## YNi3Zn2 in P6/mmm, on the lattice of YNi3Cu2
DFT (PBEsol) results
density of states N(E) averaged over approximately E$_{F}$ ± 0.2 eV: 0.529 states/eV per atom
maximum local spin moment: 0.000 μ_B